Simulation summary

Formula	Symmetry	Method	Remark	Electron band mass [m0]
Co2P2SeS	P21	r2SCAN+rVV10	doubtful	3.57